First-principles data

We ran PW91 on SnPbSe2 in P4/mmm and found that its calculated band-gap energy is 0.0 eV.
When LiBiHf2O6 in P4/mmm is calculated with HSE06 hybrid DFT, the calculated band-gap energy is 3.2 eV.
We ran DFT (PBEsol) on a two-dimensional structure of InSbTe3 and found that its calculated band-gap energy is 0.3 eV.
When MgHf2Nb in Pmm2 (on the lattice of MgHf2Zr) is calculated with DFT (PBE), the calculated band-gap energy is 0.0 eV.
When NaLiNb2O6 in R3 (+0.75% biaxial strain in the (11-20) plane) is calculated with HSE06@PBE, the calculated band-gap energy is 5.0 eV.
When PbF2 (plumbous fluoride) in P41212 is calculated with HSE06@PBE, the calculated band-gap energy is 5.4 eV. When PbF2 (cubic, Fm-3m) is measured, the band gap is 5.0 eV.
When CoNbO2S2 in Pm (at 8 GPa) is calculated with rSCAN, the calculated band-gap energy is 0.6 eV.
We ran DFT (PBEsol) on IrPt2NiSi4 in Pm (+3% biaxial strain in the (100) plane) and found that its calculated band-gap energy is 0.0 eV.